Calculated properties

compound	symmetry	case	measured	theory	calculated direct band gap [eV]
Ba₄Zr₃PbO₁₂	Im3̄m	-	-	HSE06 hybrid DFT	4.036
B3 BeS	-	-1% (111) biaxial strain	-	r2SCAN meta-GGA	6.056
2H delafossite YCuO₂	-	+1% (0001) biaxial strain	-	DD-PBE0	4.457
MgCN₂	R3̄m	pressure: 8 GPa	-	r2SCAN meta-GGA	5.341
Cs₂NaLiSe₂	P4̄m2	-	-	GW (G0W0 from r2SCAN)	4.253
GaS	Pnnm	-	GaS (P63/mmc): smallest direct gap = 2.8 eV (298 K, approximate one-photon absorption edge)	DFT (PBEsol)	2.158
Zn₃SSeTe	Imm2	-	-	sX-LDA	1.847
Ca₂MgN₂	C2/m	-0.5% (001) biaxial strain	-	r2SCANh	1.266
Ga2AlP2As	P3m1	-	-	DFT-LDA	1.296
MgZn₄Se₂Te₃	R3m	-	-	AM05	0.621
In₂Ga₄AsP₃Sb₂	C2	fixed In₂Al₄AsP₃Sb₂ cell	-	r2SCAN meta-GGA	0.378
CsRbK₂Au₂Sb₂	Pm	-	-	PBE0	2.297
Al₃BN₄	R3m	-	-	PBE0	5.836
Mg₄SnSe₂Te₃	R3m	+1% (0001) biaxial strain	-	r2SCAN+rVV10	1.411
Li2CdGeBr6	R3	on the lattice of Li2CdSnBr6	-	HISS	3.969
AgAcPb₂Se₄	I4/mmm	fixed NaAcPb₂Se₄ cell	-	WC	0.570